{"formula": "F6HgP6Zn2", "sg": "C2/m", "xc": "r2SCAN+rVV10", "hole effective mass (harmonic mean over directions) [m0]": 2.493, "arithmetic mean of the Voigt and Reuss shear moduli [GPa]": 27.68, "VRH-averaged elastic modulus E [GPa]": 69.55, "Poisson's ratio (Voigt–Reuss–Hill average)": 0.256}